Computed values

## amorphous InGaZnO4 with 6.9 OH per nm², surface O atom (bonded to 2 Zn, and to Zr of the adsorbate; accepting an H bond from O; 1.7 Å below the adsorbate-free surface's top heavy atom) beside the adsorbed product of the step O-H* + O-Zr(NMe2)3* → (O)2Zr(NMe2)2* + HNMe2 (earlier: Zr(NMe2)4 binds at O-H and loses NMe2 as HNMe2), coverage 0.86 per nm²
r2SCAN on r2SCAN+rVV10 geometries results
remark: one small patch, and a learned potential made the glass; the surface is metastable, as it has a lower form; the product may have lower forms
Bader charge on O in the ground state: -1.28 e
Bader charge on core-ionised O, counting the hole's positive charge: -0.80 e

## hydroxylated (0001) slab of wurtzite ZnO (bridging OH: 5.6 nm⁻²), surface O atom (bonded to H and 2 Zn; accepting an H bond from O; 0.2 Å above the adsorbate-free surface's top heavy atom; one of 2 alike) beside reacted AlCl3 (split into AlCl2 (on O and Zn) and Cl (on Zn)), surface coverage 0.92 nm⁻²
r2SCAN on r2SCAN+rVV10 geometries results
remark: the slab has an unscreened polarization field; other products may be lower
Bader charge on O in the ground state: -1.30 e
Bader charge on core-ionised O, counting the hole's positive charge: -0.81 e
range of initial-state O 1s core-level shifts among like atoms (max − min): 0.06 eV